Formula	Symmetry	Functional	Remark	Result
Fr2AmTe3O12	R-3m, No. 166	r²SCAN	-	electric field gradient V_zz at Fr -6.42 ×10²¹ V/m²; asymmetry parameter η of the Fr EFG tensor 0.00; electric field gradient V_zz at Te -18.3 ×10²¹ V/m²; asymmetry parameter η of the Te EFG tensor 0.31
NbMoRhPt	Pmmm, No. 47	r²SCAN	-	average Bader volume of Nb 12.5 Å^3; average Bader volume of Mo 14.1 Å^3; average Bader volume of Rh 16.0 Å^3; average Bader volume of Pt 18.6 Å^3
CaLaMgSn	F-43m	r²SCAN	-	bulk modulus B_0 40 GPa
Sr2P2TeO9	P-1, No. 2	HSE	-	calculated minimum direct band gap 5.12 eV; calculated band-gap energy (incl. SOC) 5.06 eV; calculated SOC-corrected minimum direct gap 5.09 eV
Hf4Zn3Ga	Pmm2, No. 25	r²SCAN	-	shear modulus of elasticity 74.6 GPa; modulus of elasticity 187 GPa; Poisson's ratio ν 0.25; ρ_calc 11.2 g/cc; bulk modulus (K) 125 GPa; A^U 0.59
NiRhF4	P-1	r²SCAN+U	-	hydrostatic pressure coefficient of the energy gap 10.3 meV/GPa; calculated V(dE_g/dV) -1.04 eV; calculated dE_g^dir/d ln V -1.04 eV; d ln μ/d ln V of the magnetic moment μ 0.15; bulk modulus (K) 101 GPa
Cs5AmO6	C2/m, No. 12	r²SCAN shifted to the HSE06 gap	-	calculated E_onset − E_g 0.09 eV; lowest photon energy with direct absorption coefficient α_dir ≥ 10 μm⁻¹ 2.91 eV; direct absorption coefficient at 589 nm 2.2 per μm; ideal PCE at 0.5 μm absorber thickness (direct transitions only) 8.2 %
pyrochlore Tm2Mn2O7	-	r²SCAN+U	-	bulk modulus divided by modulus of rigidity 1.69; compressional wave velocity 7.02 km s⁻¹; transverse sound velocity 4.04 km s⁻¹; mean sound velocity v_m 4.48 km s⁻¹; Debye temperature θ_D 605 K; κ_ph,min 1.7 W/m-K
KLiSn	I4/mmm, No. 139	r²SCAN	-	reflectivity at 450 nm 36 %; reflectivity at 550 nm 27 %; reflectivity at 633 nm 21 %; reflectivity at 650 nm 20 %
FeCoSi2	P21	r²SCAN	metallic, and in good metals electrons carry most of the heat	bulk modulus divided by modulus of rigidity 1.61; compressional wave velocity 8.02 km s⁻¹; transverse sound velocity 4.68 km s⁻¹; mean sound velocity v_m 5.19 km s⁻¹; Debye temperature θ_D 701 K; κ_ph,min 2.0 W/m-K
Sc3Ir4Zn	R-3m, No. 166	r²SCAN	-	mean Bader effective charge Q_B of Sc 1.62 e; mean Bader effective charge Q_B of Ir -1.34 e; mean Bader effective charge Q_B of Zn 0.48 e
BaSrTa2O7	Immm, No. 71	r²SCAN	-	hole effective mass along a 0.88 m₀; hole mass along the b-axis 21 m₀
Ti4CuGa	Cmmm, No. 65	r²SCAN	-	unscreened Drude plasma frequency ħω_p 3.12 eV; minimum Drude plasma frequency over polarization directions 2.99 eV; lowest bulk plasmon energy 16.39 eV; plasmonic figure of merit −ε′/ε″ at 633 nm 0.01; solar energy absorption of an opaque layer 45 %; daylight transmittance of a 10 nm film 20 %
Ba5Si2N6	P212121	r²SCAN	-	calculated bandgap energy 1.85 eV
La3Zn3Si2	Cmcm, No. 63	r²SCAN	-	electron occupation of the 5d subshell per lanthanum atom 2.4; centre of gravity of the occupied La 5d states with respect to the Fermi energy -1.77 eV; electron occupation of the 4f subshell per lanthanum atom 0.1; centre of gravity of the occupied La 4f states with respect to the Fermi energy -1.47 eV; electron occupation of the 3d subshell per zinc atom 9.9; centre of gravity of the occupied Zn 3d states with respect to the Fermi energy -7.27 eV
Rb2Li3I5	C2/m, No. 12	r²SCAN+rVV10	-	heat of formation -1.51 eV per atom
Ba4As2ICl	P2/m	r²SCAN+rVV10	-	electric field gradient V_zz at I -4.25 ×10²¹ V/m²; asymmetry parameter η of the I EFG tensor 0.32; modulus of the iodine nuclear quadrupole coupling e²Qq/h 70.8 MHz; highest nuclear quadrupole resonance frequency of iodine 20.8 MHz; electric field gradient V_zz at Cl -0.57 ×10²¹ V/m²; asymmetry parameter η of the Cl EFG tensor 0.61
K2PmScSe4	P2/m, No. 10	r²SCAN+rVV10	-	effective mass of electrons at an angle of 4° to the crystallographic a axis 0.58 m₀; electron effective mass along b 0.60 m₀; electron mass 4° off the ab-plane normal 1.2 m₀
Na5VO5	Pbcm, No. 57	r²SCAN	-	average Bader volume of Na 9.0 Å^3; average Bader volume of V 7.7 Å^3; average Bader volume of O 19.5 Å^3
Ba2AuS3	Immm	r²SCAN+rVV10	-	shear modulus of elasticity 26.1 GPa; modulus of elasticity 66.9 GPa; Poisson's ratio ν 0.28; ρ_calc 5.68 g/cc; bulk modulus (K) 49.5 GPa; A^U 1.1
K2CdPb	Cmcm, No. 63	r²SCAN + spin-orbit coupling	-	r2SCAN+SOC band gap 0.24 eV
KPb2YI8	P2/m, No. 10	r²SCAN+rVV10	-	electron occupation of the 5p subshell per iodine atom 5.4; occupied I 5p band center relative to the valence band maximum -1.34 eV
BaMg3Sn3	P2_1/m, No. 11	r²SCAN	-	electron occupation of the 5p subshell per barium atom 6.0; centre of gravity of the occupied Ba 5p states with respect to the Fermi energy -13.94 eV; electron occupation of the 5s subshell per tin atom 1.7; centre of gravity of the occupied Sn 5s states with respect to the Fermi energy -7.10 eV; electron occupation of the 5p subshell per tin atom 3.8; centre of gravity of the occupied Sn 5p states with respect to the Fermi energy -2.02 eV
HfZrPd3	C2/m	r²SCAN	-	electric field gradient V_zz at Hf 7.60 ×10²¹ V/m²; asymmetry parameter η of the Hf EFG tensor 0.33; modulus of the hafnium nuclear quadrupole coupling e²Qq/h 619 MHz; highest nuclear quadrupole resonance frequency of hafnium 131 MHz; electric field gradient V_zz at Zr 4.06 ×10²¹ V/m²; asymmetry parameter η of the Zr EFG tensor 0.41